Computed values

| crystal | space group | system | method | remark | result | observed |
|---|---|---|---|---|---|---|
| Ta2N2SeS | No. 99 | - | PET-OMat-S (machine-learned potential) | - | mean atomic volume 13.5 Å^3/atom | - |
| In2PSb | R3m | (11-20) surface, 6.6 Å film | PBEsol | - | electron affinity χ 4.60 eV | - |
| WNb2CN2 | No. 38 | - | SevenNet-l3i5 (machine-learned potential) | - | bulk modulus K 305 GPa | - |
| intermetallic AgCuAl2 | No. 44 | (100) surface plane, 7.3 Å thick | PW91 | - | work function φ 4.08 eV | - |
| Hf2Zr2C3N | R-3m | neutral Zr vacancy, 32-atom cell | PBEsol | - | density of states N(E) averaged over approximately E_F ± 0.4 eV 0.264 states/eV per atom | - |
| copper gallium sulfide CuGaS2 | No. 31 | - | PBE | - | density of states N(E) averaged over approximately E_F ± 0.4 eV 0.066 states/eV per atom | - |
| ordered Ga0.5Al0.5P | No. 1 | neutral P vacancy defect (Vac_P) (site 2 of 4), 32-atom supercell | LDA | doubtful | total spin magnetic moment of the cell 0.309 μ_B; maximum local spin moment 0.035 μ_B | - |
| lead ruthenium oxide PbRuO3 | No. 140 | - | HSEsol | - | maximum local spin moment 1.097 μ_B | - |
| chromium fluoride CrF3 | No. 167 | - | mBJ | - | maximum local spin moment 2.769 μ_B | ordered moment = 3 μB (rhombohedral VF3 type, for Cr, neutron diffraction) |
| As2Sb2Br5ClI6 | - | 2D sheet | MS2 | doubtful: it includes the strain energy of another functional's geometry | E_mix (reference: AsSbCl3I3 and AsSbBr3I3 sheets of the same type) 0.716 meV atom⁻¹ | - |
| SnSeO4 | - | sheet | PBE0@PBE | - | IP 8.96 eV | - |
| MgCd4Se5 | Cm | - | PBE | - | lattice parameter a 7.550 Å; b lattice parameter 4.359 Å; lattice constant c 17.94 Å | - |